Simulation summary

crystal, space group, system, theory, remark, result
monoclinic ZrO2, P21/c, "Pt on Zr's site, net spin 0 μB at charge -2 and 1 μB at charge -3", HSE06, one charge is never the lowest (negative U), triple acceptor level (-2/-3) above E_v 5.04 eV; triple acceptor level (-2/-3) below E_c 0.25 eV
(101) α-cristobalite SiO2 bearing 4.9 NH2 groups per nm², -, "etch step (*O)3Si(NH2) + HF(g) → (*O)2SiF(NH2) + *OH (HF breaking the Si-O back bond, with a neighbouring group of the surface as the proton's relay), cell area 1.63 nm²", transition-state theory on r2SCAN+rVV10, "this method missed its lab check on barriers; the surface is metastable, as it has a lower form", "log10 reaction rate (s⁻¹ per free site, from gas, 1 Torr, 250 °C) -4.6; log10 reaction rate (s⁻¹ per free site, from gas, 1 Torr, 600 °C) -1.9; log₁₀ of the surface reaction rate constant k (s⁻¹) from the adsorbed state at 25 °C -11.3; log₁₀ of the surface reaction rate constant k (s⁻¹) from the adsorbed state at 250 °C -1.1; log₁₀ of the surface reaction rate constant k (s⁻¹) from the adsorbed state at 600 °C 4.4"
zircon-type HfSiO4, -, "defect pair of antisite silicon on the hafnium sublattice and oxygen-site fluorine, charge 0, spin 1/2, about C1 symmetry, nucleus: Hf with 8 O at 2.05 to 2.30 Å, 3.17 Å from the atom with the most spin", HSE06, the isotropic part lacks core polarization, Hf-177 isotropic HFCC 1.98 MHz; ¹⁷⁷Hf anisotropic hyperfine parameter b (A∥ = a + 2b) 0.18 MHz
"freestanding (011)-oriented Hf0.5Zr0.5O2 thin film 8 cation layers thick, cut from the ferroelectric orthorhombic Pca2_1 phase", -, "both faces modified, each with 3 × (2 F replacing one O) per 37 Å² cell, Hf and Zr occupying alternate planes, polar along c", one-shot HSE06 on r2SCAN+rVV10 orbitals and geometries, not checked against measurements; the bare film is only metastable, "change in ionization potential relative to the bare film (from the bulk VBM, averaged over both surfaces) 3.00 eV"